DFT results

Au2CuSn3 (space group C2/m), biaxial ε_∥ = -2.4%, (100) plane by DFT (r2SCAN) -> longest Au–X distance (X = first-shell neighbor) 2.899 angstrom, out-of-plane strain ε_⊥ for the (100) orientation 2.583 %
AuAg2CuIn12 (space group Pmm2), biaxial ε_∥ = -0.8%, (100) plane by DFT (r2SCAN) -> longest Au–X distance (X = first-shell neighbor) 2.985 angstrom, out-of-plane strain ε_⊥ for the (100) orientation 0.854 %
La2IrAuSi2 (space group Imm2), under uniaxial strain of +3% in the [100] direction by DFT-PBEsol -> longest Au–X distance (X = first-shell neighbor) 2.488 angstrom, strain averaged over the two transverse directions -0.904 %
AuZnP3 (space group C2/m), under uniaxial strain of -1.5% in the [100] direction by DFT-PBEsol -> longest Au–X distance (X = first-shell neighbor) 2.331 angstrom, strain averaged over the two transverse directions 0.460 %
Mn3AuZn2 (space group Cmmm) by DFT-PBEsol -> longest Au–X distance (X = first-shell neighbor) 2.734 angstrom
Pd2Au (space group Cmcm), pressurized to 2 GPa by DFT-PBEsol -> longest Au–X distance (X = first-shell neighbor) 2.812 angstrom, dilatation ΔV/V -0.997 %
AuCuSn2 (space group Pnnm), under uniaxial strain of +2% in the [001] direction by DFT-PBE -> longest Au–X distance (X = first-shell neighbor) 2.880 angstrom, strain averaged over the two transverse directions -0.698 %
PdAuSn8 (space group C222), under uniaxial strain of +1.6% in the [010] direction by DFT-PBEsol -> longest Au–X distance (X = first-shell neighbor) 2.889 angstrom, strain averaged over the two transverse directions -0.532 %